DFT results

* Sc3Ag2RhGe3 (Amm2): TM (remark: doubtful: it includes the strain energy of another functional's geometry) E_mix (ref. ScRhGe and ScAgGe, both P-62m) 27.62 meV/atom
* orthorhombic Ag1 Ge3 Rh2 Sc3 (Amm2, #38): r2SCAN+SOC (remark: doubtful: the cell and its end members may not have kept one structure) E_mix (ref. ScRhGe and ScAgGe, both P-62m) 30.53 meV/atom